Crystal  Symmetry  System  Method  Result
tetragonal K2PdBr4 (potassium tetrabromopalladate)  #123  conduction electrons  HSE06+SOC  Seebeck coefficient at 300 K (doping 1e+18 per cm³) -511 μV/K; Seebeck coefficient at 300 K (doping 1e+19 per cm³) -315 μV/K; Seebeck coefficient at 300 K (doping 1e+20 per cm³) -140 μV/K; Seebeck coefficient at 300 K (doping 1e+21 per cm³) -37 μV/K
monoclinic Y4N2S3  #12  300 K  DFT-r2SCAN  median free path (heat carriers) 57 nm; median speed (heat carriers) 3.0 km/s; median lifetime (heat carriers) 18 ps
trigonal AlGeTe3  #162  valence-band holes  HSE06+SOC  highest power factor over relaxation time (with a coefficient of at least 100 microvolt per K, 300 K) 6.0 ×10¹⁰ W/(m K² s)
SrLa2ZrO6  R3  at 300 K  DFT-r2SCAN  lattice thermal conductivity 4.6 W/(m K); isotopically pure lattice thermal conductivity 4.6 W/(m K); lattice thermal conductivity in 100 nm grains 2.7 W/(m K); lattice thermal diffusivity 2.1 mm²/s; isochoric heat capacity 2.17 MJ/(m³ K); heat capacity weighted anharmonic linewidth percent of frequency 2.9